compound & case & method & remark & vacuum level offset between the modified and unmodified surfaces (modified minus unmodified), referenced to the bulk-like region of the slab [eV] \\
\hline
O adsorbed on clean diamond C(100)-2×1 with unbuckled dimers, 7.9 atoms/nm² & cell area 1.01 nm² & RPBE//r²SCAN+rVV10 & a rebuilt layer, which a real surface needn't reach; r2SCAN+rVV10 missed its lab check on level shifts; r2SCAN+rVV10's magnetism here may be an artefact & 1.74 \\
4H-SiC(0001), with one H on each top Si atom, after replacing 1.0 H per nm² by Br & 0.98 nm² cell & rev-vdW-DF2//r²SCAN+rVV10 & on the hexagonally stacked one of this polytype's two terraces; r2SCAN+rVV10 missed its lab check on level shifts & 0.13 \\
a rearranged form of bare β-Si3N4(0001), after adsorbing 18.7 H per nm² & 1.50 nm² cell & HSE06//r²SCAN+rVV10 & a rebuilt layer, which a real surface needn't reach & -1.28 \\
Ge(111) whose top Ge atoms each carry one Cl, after 7.2 O per nm² have adsorbed & cell area 1.25 nm² & HSE06//r²SCAN+rVV10 & a rebuilt layer, which a real surface needn't reach; r2SCAN+rVV10 missed its lab check on level shifts & 0.14 \\